First-principles data

| Compound | Symmetry | Method | Remark | Result |
|---|---|---|---|---|
| YPt6In | #123 | r2SCAN meta-GGA | - | bulk modulus B 201 GPa |
| C8H12CoN2O4S | #26 | r2SCAN+rVV10 shifted to the HSE06 gap | - | refractive index along the a axis at 589 nm 1.69; n (E ∥ b, λ = 589 nm) 1.62; refractive index for 589 nm light polarised parallel to the c-axis 1.62 |
| Li10Zn3Ge4O16 | P1 | r2SCAN meta-GGA | - | electron density-of-states effective mass 0.47 m0; CB effective density of states at 300 K 8e+18 cm^-3; energy separation between the two lowest conduction bands 1.29 eV; hole effective mass mp* 7.2 m0; m*_DOS,h 7.7 m0; valence band effective density of states Nv at 300 K 5.4e+20 cm^-3 |
| C2H7NS | #9 | r2SCAN+rVV10 shifted to the HSE06 gap | - | RI at 589 nm (vibration direction 14° from a) 1.73; n (E ∥ b, λ = 589 nm) 1.73; n(589 nm) at 24° from c 1.75 |
| LaPt2CuAl | #119 | r2SCAN meta-GGA | metallic, and in good metals electrons carry most of the heat | B/G ratio 5.21; longitudinal speed of sound 3.81 km s⁻¹; S-wave velocity VS 1.49 km s⁻¹; average speed of sound 1.69 km s⁻¹; Debye temperature θD 188 K; lower limit of lattice thermal conductivity 0.53 W m⁻¹ K⁻¹ |
| AgPdSn2F11 | C2/m | HSE06 hybrid DFT | - | theoretical bandgap energy 2.50 eV |
| C14H13N3O7 | P-1 | r2SCAN+rVV10 | - | effective hole mass 11° away from the [011] direction 4.8 m0; effective hole mass 15° away from the [01−1] direction 10 m0; m* of holes at 10° from the normal to (100) 16 m0 |
| Ti5TaAl4 | #123 | r2SCAN meta-GGA | - | saturation magnetization 0.077 T; degree of spin polarisation at the Fermi energy 10 % |
| NbMnCoPt | Pmmm | r2SCAN meta-GGA | - | shear modulus 93.9 GPa; Young's modulus (Y) 242 GPa; ν 0.29; density 11.9 g/cm^3; B 188 GPa; universal elastic anisotropy index 0.55 |
| TaV2C2 | #166 | r2SCAN meta-GGA | - | partial DOS of Ta 5d states at EF per eV and Ta atom 0.25; partial DOS of V 3d states at EF per eV and V atom 0.95; partial DOS of C 2p states at EF per eV and C atom 0.10 |
| RhZnIn2 | #194 | r2SCAN meta-GGA | - | ε2^inter(3 eV) 13; ε2^inter(5 eV) 11 |
| Ce5UN6 | #12 | HSE06 hybrid DFT | - | theoretical bandgap energy 0.00 eV |
| Cu3Cr(PO4)4 | Pm | r2SCAN+U | - | cell volume per atom 11.8 Å^3/atom |
| ScPd5Ag2 | #139 | r2SCAN meta-GGA | - | color coordinate L* 80; a* value 2; CIE b* -1; C* (CIELAB color) 3 |
| Rb2LaCeS4 | #10 | r2SCAN+rVV10 | - | energy separation to the next valence band of the same spin 2.00 eV; separation of the valence-band edges of the two spin channels 2.03 eV |
| La3Co2In3 | #189 | r2SCAN meta-GGA | - | partial DOS of La 5d states at EF per eV and La atom 0.50; partial DOS of La 4f states at EF per eV and La atom 0.069; partial DOS of Co 3d states at EF per eV and Co atom 0.30; partial DOS of In 5s states at EF per eV and In atom 0.019; partial DOS of In 5p states at EF per eV and In atom 0.44 |